## TeSe [P1, no. 1]
optB86b-vdW results
chain binding energy: 219 meV/Å
energy of the isolated chain relative to the most stable bulk phase: 221 meV/Å

## SbI [C2/m]
optB86b-vdW results
chain binding energy: 298 meV/Å
energy of the isolated chain relative to the most stable bulk phase: 358 meV/Å

## As2TeS2 [C2/m, no. 12]
r2SCAN+rVV10 results
chain binding energy: 354 meV/Å
energy of the isolated chain relative to the most stable bulk phase: 474 meV/Å